hexagonal TaNb2VN4 (P-6m2), neutral Vac_V, supercell size: 32 atoms | HSE06 | DOS near EF (about ±0.4 eV) 0.197 states/eV per atom | spin polarisation in the vicinity of the Fermi level 7.95 % | total magnetic moment per cell 2.092 μ_B | highest spin magnetic moment among all atomic sites 0.752 μ_B
orthorhombic TiNb2Mo3 (Cmm2), neutral V_Mo (next to 8 Mo), supercell size: 24 atoms | PBEsol | DOS near EF (about ±0.4 eV) 1.079 states/eV per atom
tetragonal Pb3Sn2S3Se2 (110) (I4mm), 11.8 Å thick film | HSE06 | E_vac − E_CBM 2.98 eV
tetragonal HfZrPd12In2 (I4/mmm) | PET-OMat-S (machine-learned potential) | G_VRH 62.81 GPa | aggregate Young's modulus Y (VRH) 165.7 GPa | Γ-point frequency of the computational cell's topmost phonon branch 194.2 cm^-1 | ΔE_mix vs. P4/mmm HfPd6In and P4/mmm ZrPd6In 0.081 meV atom⁻¹ | Poisson's ratio (Voigt–Reuss–Hill average) 0.319 | longitudinal sound velocity vl (polycrystalline) 4.579 km/s
orthorhombic CaMgGe (001) (Pnma), 8.3 Å thick film | LDA | E_vac − E_CBM 2.58 eV
tetragonal RaAgSF (P4/nmm) | PET-MAD-S 1.6 (machine-learned potential) | cell volume per atom 23.1 Å^3/atom
tetragonal ordered Cd0.25Zn0.75S (P-4m2), In_Zn (site 1 of 2), substitution level 1/12 | r2SCAN | a-axis length 3.918 Å | c 11.20 Å | average bond length at the dopant site (4 nearest neighbors) 2.581 Å | volume change per atom 2.835 %
cubic TiMnIrGe (F-43m), neutral V_Ti, 32-atom supercell, elemental reference states | r2SCAN (remark: doubtful) | formation enthalpy 2.57 eV